With r²SCAN+rVV10 with HSE06 band edges, we obtain for a calcium-on-gallium substitution (CaGa) in ordered Ga$_{0.5}$Al$_{0.5}$Sb (P$\bar{4}$m2, tetragonal) (ordered alloy, under the most favorable growth conditions for the defect, Δμ_Ca = -2.25 eV and Δμ_Ga = -0.41 eV relative to the elemental phases) (remark: not checked against measurements) a defect formation energy of the -1 charge state for E$_F$ at the valence band edge of 2.43 eV and a formation energy (E$_F$ = E$_g$/2) of 1.88 eV.